Simulation summary

Within r2SCAN on HSE06 geometries, a nearest-neighbor V_As–C_As pair in cubic gallium arsenide (charge +1, spin 1/2, about Cs symmetry, nucleus: As with 4 Ga at 2.44 to 2.47 Å, 2.44 Å from the atom with the most spin) (remark: this charge is never the stable one) is found to have a CQ(⁷⁵As) of 26.9 MHz and an atomic spin population (Voronoi partitioning) of 0.042 electrons.